{"formula": "In-Ga-O in the amorphous phase (In:Ga at. ratio 2:1)", "case": "In atom (with a share of the trapped electrons; neighbours O at 2.09, 2.11 and 2.25 Å; nearest metal In at 2.89 Å; 1.64 Å from the defect) at an O vacancy (charge 0; the missing O was bonded to 3 In; nearest metals In at 1.6 Å, In at 1.9 Å, In at 2.3 Å, In at 3.3 Å and In at 3.5 Å)", "xc": "r²SCAN", "remark": "not checked against measurements; a learned potential made the glass; with the core hole its sign may differ", "initial-state chemical shift of the In 1s binding energy from its mean in the defect-free film [eV]": 0.26, "initial-state indium 1s core-electron binding energy minus that of the same atom without the defect [eV]": 0.18}